1. interstitial H near the interface of amorphous SiO2 on β-Ga2O3(010), 0.0 Å into the β-Ga2O3 from interface 2, bonded to 1 O at charge +1, bonded to 1 Ga at charge -1: TASK (remark: one site in one model; the same calculation in HSE06 missed its lab check) E(+1/-1) − E_V(β-Ga2O3) 3.59 eV